Computed values

crystal, space group, system, functional, remark, result
(110) Ti3Fe4Ga surface, P4/mmm, 10.3 Å slab, GGA-PBEsol, -, net spin moment 0.2 μ_B/atom
HfTi4NbN6, P4mm, "vanadium dopant on a hafnium site, 1 out of 4", PET-OMAD-S (machine-learned potential), -, substitution energy 1.3 eV
WMo2S6, Cm, "sheet, 2 layers", DFT-LDA, doubtful, CBM depth below vacuum 4.6 eV
ordered Si0.5Ge0.25Sn0.25, R3m, "Bi_Sn defect (site 1 of 2), 1 out of 8", HSE06 hybrid DFT, -, calculated widest DOS gap near the Fermi level EF 0.305 eV; calculated energy separation between the highest filled and lowest empty states 0.000 eV
(101) Y5Cu4Al surface, P4/mmm, 10.1 Å slab, HSE06 hybrid DFT, -, work function φ 3.4 eV
BaAl2Ti2O8, P-3, -, GGA-PBEsol, -, cell volume per atom 16 Å³ per atom
strontium tellurate, I41/a, "V_Te⁰ defect, supercell size: 24 atoms, reference: pure elements", HSE06 hybrid DFT, doubtful: two programs disagree under PBEsol, ΔEf 12.9 eV
(001) Hf2CrN3 surface, Immm, 18.4 Å slab, r2SCAN meta-GGA, -, surface formation energy 2.7 J/m²
Zr2TiTe6, -, "neutral Ti-on-Zr antisite in a sheet, 27-atom cell", r2SCAN meta-GGA, -, separation of the outermost nuclei along the surface normal 3.586 Å; mean outward relaxation of the nearest neighbours around the defect -0.097 Å; maximum change in position of a host atom 0.099 Å
TiPtSe4, -, "In_Ti defect in a sheet, 1 out of 6", vdW-DF3-opt1, -, calculated widest DOS gap near the Fermi level EF 0.521 eV; calculated energy separation between the highest filled and lowest empty states 0.000 eV
(100) Ga2AlSb3 surface, Cmc21, 19.4 Å slab, r2SCAN meta-GGA, -, ionization energy 4.8 eV
ordered SrPt2Ga0.5Al1.5, P-4m2, "Pt_Al⁰ defect (4-fold site), supercell size: 30 atoms, reference: pure elements", r2SCAN+D3(BJ)-ATM, -, ΔEf 0.7 eV